Simulation summary

GdGa [Cmcm, #63]; r2SCAN; interband imaginary permittivity ε″ at 0.5 eV: 21; interband imaginary permittivity ε″ at 0.75 eV: 18; interband imaginary permittivity ε″ at 1 eV: 17; interband imaginary permittivity ε″ at 1.25 eV: 17; interband imaginary permittivity ε″ at 1.5 eV: 18; interband imaginary permittivity ε″ at 2 eV: 13
Zr3Ir2 [P-3m1, #164]; r2SCAN; mean ε2 over 800–2500 nm (interband only, no Drude term): 26
PuFeAl [C2/m, #12]; r2SCAN; g(EF): 0.71 per eV per atom
AgBi2PtO6 [R3, #146]; r2SCAN; interband imaginary permittivity ε″ at 0.5 eV: 3.1; interband imaginary permittivity ε″ at 0.75 eV: 6.3; interband imaginary permittivity ε″ at 1 eV: 5.8; interband imaginary permittivity ε″ at 1.25 eV: 3.2; interband imaginary permittivity ε″ at 1.5 eV: 1.6; interband imaginary permittivity ε″ at 2 eV: 3.9
Tl3Bi2SbSe6 [C2/m, #12]; r2SCAN+rVV10; me* (2° from c*): 0.10 mₑ; electron effective mass perpendicular to that direction: 0.15 mₑ
Ca2Pt2Cu [Immm, #71]; r2SCAN; unscreened plasma frequency: 4.51 eV; vF,rms: 6.86 ×10⁵ m/s; product of resistivity and mean free path: 17.5 ×10⁻¹⁶ Ω m²; minimum plasma energy ħω_p: 3.72 eV; plasma frequency along the direction where it is highest: 5.39 eV; product of resistivity and electron mean free path along the most favourable axis: 13.7 ×10⁻¹⁶ Ω m²
BaScIO6 [P312]; r2SCAN; E above hull: 0.0 meV per atom; cohesive energy (E_coh): 4.80 eV atom⁻¹; volumetric mass density: 4.73 g/cm^3; heat of formation with spin-orbit effects included: -2.078 eV atom⁻¹
Ca2AgAl [P21/m, #11]; r2SCAN; stiffness coefficient c11: 57.1 GPa; stiffness coefficient c12: 31.2 GPa; stiffness coefficient c13: 24.8 GPa; stiffness coefficient c22: 51.8 GPa; stiffness coefficient c23: 30.3 GPa; stiffness coefficient c33: 48.1 GPa